First-principles data

We ran DFT (r2SCAN) on Ru diffusion along the coincidence interface of Rh(111) with Ti-terminated TiN(111) (matched at 16:13 surface cells, rotated by 13.9°, TiN strained by -0.4% and -0.4%) (remark: this method missed its lab check; an idealized interface; metastable, as the host can rebuild around the defect) and found that its energy barrier for migration along [-101] of the pair formed by Ru on a Rh site and a Rh vacancy is 2.22 eV and its energy barrier for migration along [1-21] of the pair formed by Ru on a Rh site and a Rh vacancy is 2.22 eV.